Simulation summary

Crystal	Space group	System	Functional	Result
Cu$_2$InAlO$_4$	Imm2	-3% isotropic strain within the (100) plane	SevenNet-l3i5+D3(BJ) (machine-learned potential)	energy difference ΔE with respect to the unstrained lattice 26.22 meV/atom; mean biaxial stress (tension positive) -12.11 GPa
SrCu$_2$O$_3$	Cmmm	-3% biaxial (001) strain at constant perpendicular cell length	GGA-PBE	average nearest-neighbor distance ⟨d$_{NN}$⟩ 1.987 Å; smallest first-neighbour distance of copper 1.858 Å; largest Cu–ligand distance in the first coordination shell 1.931 Å